Simulation summary

* gaseous BF3(NHMe2)⁺, doublet, in loosely held pieces, cation of: (dimethylamine)trifluoroboron: ωB97X-D3(BJ) net atomic charge of boron in the Hirshfeld scheme 0.46 e, least positive Hirshfeld charge at a single F center -0.14 e, Hirshfeld charge of the most positive fluorine atom -0.12 e, Hirshfeld spin population on the B atom 0.00, Hirshfeld atomic spin population of each F 0.00
* HF adsorbed on Mo(110) precovered with 10.7 F per nm², 1.12 nm² cell: rev-vdW-DF2 (remark: this method missed its lab check on clean surfaces; an adsorbed state may be short-lived; the layer has a lower arrangement that the search missed) adsorption energy ΔE_ads (exothermic negative) -0.50 eV, adsorption energy penalty vs. the clean surface (positive = weaker binding) -0.18 eV
* gas-phase dissociative ionization e⁻ + AlMe2(SH) → AlMe2 + SH⁺ + 2 e⁻: PBE0-D3(BJ)//ωB97X-D3(BJ) (remark: not checked against measurements) 0 K thermochemical limit for the reaction 14.45 eV
* the gas-phase silylation RhCl(PF3)2 + Si2H6 → Rh(SiH3)(PF3)2 + SiH3Cl: PW6B95-D3(BJ)//ωB97X-D3(BJ) (remark: not checked against measurements; a far lower saddle may exist) enthalpy change at 298 K from the separated reactants to the singlet activated complex of step 2 of 2 -94.3 kJ/mol
* B₂Co₃Hf in #191, r2SCAN-relaxed structure: PBEsol + Boltzmann transport with a constant mean free path (remark: not checked against measurements; the lattice has imaginary phonons at 295 K in one or more functionals) orbital contribution to the transverse MR ratio (3-axis avg., B·λ = 100 T·nm) 2.1 %, orbital contribution to the transverse MR ratio (3-axis avg., B·λ = 1000 T·nm) 41 %, ordinary (orbital) longitudinal magnetoresistance averaged over three axes at a field–mean-free-path product of 100 T nm 1.1 %, ordinary (orbital) longitudinal magnetoresistance averaged over three axes at a field–mean-free-path product of 1000 T nm 17 %
* wurtzite GaN doped with 16.7% B on the cation sites, (0001)-oriented film at -1% biaxial strain, single Ga₄₀B₈N₄₈ special quasirandom structure, monodomain: DFT (PBEsol) (remark: not checked against measurements) 31 component of the piezoelectric stress tensor e -0.53 C/m2, 15 component of the piezoelectric stress tensor e -0.31 C/m2, effective e31 of a clamped film -0.49 C/m2
* amorphous HfO2 and amorphous SiO2 between TiN(001) electrodes with 1.7 more O per nm², N atom (bonded to 6 Ti at 2.00 to 2.21 Å; bonded to the added Ti; in the electrode's outer plane against the amorphous HfO2) at Ti on Hf's site (2.1 Å into the amorphous HfO2 from the electrode's outer plane) in a stack: LAK ΔSCF on r2SCAN geometries (remark: atoms' shifts narrowly missed their lab check; one small model of the interface; includes a wider rearrangement of the stack) EB(N 1s, with defect) − EB(N 1s, same atom without defect) 0.50 eV
* amorphous InGaZnO₄ generated with a cooling rate of 270 K/ps, O atom (bonded to 2 In and 1 Ga; 2.60 Å from the defect) at an O vacancy holding one H (charge -1; as H on metal; the missing O was bonded to 2 In and 2 Ga; nearest metals Ga at 1.8 Å, Ga at 2.3 Å, In at 2.5 Å, Zn at 3.4 Å and In at 3.5 Å): r2SCAN meta-GGA (remark: such values missed their lab check; a learned potential made the glass; the structure isn't a minimum in HSE06; it may ionize in a larger cell; metals trap two of the electrons, and in HSE06 such forms are almost never as stable as charge +1; includes a lasting rearrangement of the glass) ¹⁷O QCC (C_Q) 4.33 MHz, electric-field-gradient (EFG) asymmetry η 0.86